LDA run on In2TlMn3Ti6 (Cmmm, No. 65) (remark: doubtful: it includes the strain energy of another functional's geometry) finished: E_mix (ref. Ti2MnIn and Ti2MnTl, both P4/mmm) = 0.820 meV per atom